Ca2Pd3Sb2(100) surface [C2/m], t_film = 5.0 Å by HSE06 (remark: doubtful) -> density of states within about 0.2 eV of the Fermi level 0.399 states/eV per atom
CoAuIn3 [P3m1] by r²SCAN -> density of states within about 0.2 eV of the Fermi level 0.306 states/eV per atom
NiAuIn2 [P-3m1] by PBEsol -> density of states within about 0.2 eV of the Fermi level 0.419 states/eV per atom, mean Fermi velocity 8.625 10⁵ m/s
ScFeIrRh(110) surface [F-43m], t_film = 6.5 Å by BEEF-vdW -> density of states within about 0.2 eV of the Fermi level 0.829 states/eV per atom, spin polarisation near the Fermi level -15.90 %, largest spin moment on one atom 3.100 μB
Sc2FeIn(110) surface [P4/mmm], t_film = 4.5 Å by TASK -> density of states within about 0.2 eV of the Fermi level 0.827 states/eV per atom
Ni8ZnSi2(001) surface [Immm], t_film = 5.3 Å by LDA -> density of states within about 0.2 eV of the Fermi level 1.147 states/eV per atom, spin polarisation near the Fermi level -55.46 %, largest spin moment on one atom 0.450 μB
Ru2PtAg [R3m] by PBEsol -> density of states within about 0.2 eV of the Fermi level 0.866 states/eV per atom, mean Fermi velocity 4.764 10⁵ m/s, shear modulus (Hill average) 105.1 GPa, Young's modulus (Hill average) 275.4 GPa, elastic constant C11 483.2 GPa, elastic constant C12 174.9 GPa
RuRh2Co2Al5(010) surface [Cm], t_film = 8.2 Å by PBEsol -> density of states within about 0.2 eV of the Fermi level 0.658 states/eV per atom